{"compound": "Y3RhZn2", "space_group": "No. 123", "method": "GGA-PBEsol", "remark": "without LO-TO splitting", "highest-frequency Γ mode without LO–TO splitting [cm-1]": 187}
{"compound": "YTaAl", "space_group": "P4/nmm", "method": "GGA-PBEsol", "softest optical mode frequency at q = 0 (negative if unstable) [cm-1]": 105.8}